{"formula": "gas-phase reaction BCl3 → BCl2 + Cl", "xc": "ωB97M-V//PBE0-D3(BJ)", "remark": "not checked against measurements", "bond-breaking enthalpy at 298 K [kJ mol⁻¹]": 503.8, "Gibbs energy change on reaction at 298 K and 1 bar [kJ mol⁻¹]": 460, "Gibbs energy change on reaction at 500 K and 1 bar [kJ mol⁻¹]": 431, "Gibbs energy change on reaction at 700 K and 1 bar [kJ mol⁻¹]": 401}
{"formula": "the gas-phase reaction AlMe2(NHEt) → AlMe2 + NHEt", "xc": "ωB97M-V//PBE0-D3(BJ)", "remark": "not checked against measurements", "bond-breaking enthalpy at 298 K [kJ mol⁻¹]": 432.7, "Gibbs energy change on reaction at 298 K and 1 bar [kJ mol⁻¹]": 382, "Gibbs energy change on reaction at 500 K and 1 bar [kJ mol⁻¹]": 346, "Gibbs energy change on reaction at 700 K and 1 bar [kJ mol⁻¹]": 310}
{"formula": "gas-phase reaction SiCl2(NMe3) → SiCl2 + NMe3", "xc": "PBE0-D3(BJ)", "remark": "not checked against measurements", "bond-breaking enthalpy at 298 K [kJ mol⁻¹]": 118.8, "molar reaction entropy Δ_rS_m at 298 K and 1 bar [J/(mol K)]": 168}
{"formula": "the gas-phase reaction B(SMe)3 → B(SMe)2 + SMe", "xc": "ωB97M-V//PBE0-D3(BJ)", "remark": "not checked against measurements", "bond-breaking enthalpy at 298 K [kJ mol⁻¹]": 416.6, "Gibbs energy change on reaction at 298 K and 1 bar [kJ mol⁻¹]": 358, "Gibbs energy change on reaction at 500 K and 1 bar [kJ mol⁻¹]": 319, "Gibbs energy change on reaction at 700 K and 1 bar [kJ mol⁻¹]": 280}
{"formula": "gas-phase reaction BMe2(SiCl3) → BMe2 + SiCl3", "xc": "CCSD(T)//PBE0-D3(BJ)", "remark": "not checked against measurements", "bond-breaking enthalpy at 298 K [kJ mol⁻¹]": 373.8}
{"formula": "gas-phase reaction AlMe2(CH2Ph) → AlMe2 + CH2Ph", "xc": "ωB97M-V//PBE0-D3(BJ)", "remark": "not checked against measurements", "bond-breaking enthalpy at 298 K [kJ mol⁻¹]": 305.5, "Gibbs energy change on reaction at 298 K and 1 bar [kJ mol⁻¹]": 255, "Gibbs energy change on reaction at 500 K and 1 bar [kJ mol⁻¹]": 217, "Gibbs energy change on reaction at 700 K and 1 bar [kJ mol⁻¹]": 180}
{"formula": "gas-phase reaction Sr(iPr-fmd)2 → Sr(iPr-fmd) + iPr-fmd", "case": "iPr-fmd: N,N'-diisopropylformamidinato", "xc": "PBE0-D3(BJ)", "remark": "not checked against measurements", "bond-breaking enthalpy at 298 K [kJ mol⁻¹]": 404.7, "molar reaction entropy Δ_rS_m at 298 K and 1 bar [J/(mol K)]": 203}
{"formula": "the gas-phase reaction BMe2(OiPr) → BMe2 + OiPr", "xc": "r²SCAN-D4//PBE0-D3(BJ)", "remark": "not checked against measurements", "bond-breaking enthalpy at 298 K [kJ mol⁻¹]": 539.1}